First-principles data

Nb2Te2S (space group P21/m) by anisotropic Eliashberg theory in PBEsol, with spin-orbit coupling -> superconducting temperature by anisotropic Eliashberg theory, with spin-orbit coupling 0.8 K